Within PBEsol, orthorhombic Pb2Hg2S3Te (space group Pmmm) (at the lattice parameters of Cd2Hg2S3Te) is found to have an electronic density of states near the Fermi level (within about 0.2 eV) of 0.239 states/eV per atom.